DFT results

| Formula | System | Theory | Remark | Core-level Ru 3d5/2 binding energy (from the Fermi level, calibrated to one measured line) [eV] | Core-level Ru 3d5/2 binding-energy shift (relative to the substrate's own line) [eV] | Initial-state part of the Ru 3d5/2 shift (relative to the substrate's own line) [eV] | Final-state (screening) part of the Ru 3d5/2 shift (relative to the substrate's own line) [eV] |
|---|---|---|---|---|---|---|---|
| Ru(0001)-p(2×2)-O (θ = 1/4, hcp sites) | surface Ru atom (bonded to H and 9 Ru; 1.2 Å below the adsorbate-free surface's top heavy atom; one of 2 alike) beside intact adsorbed SiMe2(NMe2)2, coverage 0.99 per nm² | r2SCAN ΔSCF on r2SCAN+rVV10 geometries | its lab check passed, but had no case like this | 279.56 | -0.44 | -0.41 | -0.03 |